First-principles data

Crystal, Symmetry, System, Functional, Result
Ba2GaO3Br, P4/nmm, -, evGW0@r2SCAN, calculated bandgap 3.54 eV
2H-WTe2, P63/mmc, "+2.4% biaxial strain in the (0001) plane, other dimensions held", r2SCAN+rVV10, wavenumber of the lowest-lying optical phonon at the Brillouin zone centre (negative if imaginary) 19.42 cm⁻¹
Li2TlPO4, I-42m, -, GAM, polycrystalline shear modulus in the Voigt-Reuss-Hill approximation 14.40 GPa; E_Hill 39.78 GPa; elastic stiffness constant C11 77.03 GPa; elastic stiffness constant C12 67.42 GPa; elastic stiffness constant C13 34.62 GPa
MgGa2Se4, I-4, -, WC, formation enthalpy -0.79 eV atom⁻¹
NiAsSe, Pmn21, -, SevenNet-0 (machine-learned potential), polycrystalline shear modulus in the Voigt-Reuss-Hill approximation 19.96 GPa; E_Hill 55.60 GPa; highest Gamma-point phonon wavenumber of the calculated cell 234.2 cm⁻¹; isotropic Poisson ratio (VRH) 0.393; aggregate compressional wave velocity VP 4.093 km s⁻¹; transverse elastic wave velocity in the polycrystal 1.717 km s⁻¹
TaMoGe2Si2, Amm2, -, mBEEF, DOS within ~0.2 eV of EF 0.274 states/eV per atom
Nb2PdSi2, Immm, -0.75% axial strain in the [100] direction, DFT (r2SCAN), "DOS within ~0.2 eV of EF 0.310 states/eV per atom; strain energy per atom 0.641 meV atom⁻¹; uniaxial stress (+ tensile, − compressive) -1.734 GPa"
In2Ga2PSb3, P3m1, on the lattice of In2Ga2AsSb3, DFT (r2SCAN), mean NN distance 2.672 Å; average P-site bond length (4 nearest neighbors) 2.608 Å
ordered GaSe0.5S0.5, R3m, "(0001) biaxial strain, ε = +1%", r2SCAN+D3(BJ), strain perpendicular to the (0001) plane -0.586 %
ZrTi2Te6, P-31m, -, LDA (VWN), DOS within ~0.2 eV of EF 0.508 states/eV per atom
ordered Mg0.5Cd0.5SiP2, I-4, -, DFT (r2SCAN), formation enthalpy -0.41 eV atom⁻¹
ordered K2Si0.5Ge0.5P2, I222, +2% axial strain in the [001] direction, DFT (r2SCAN), longest Ge bond length in the first coordination shell 2.349 Å; average lateral strain -0.408 %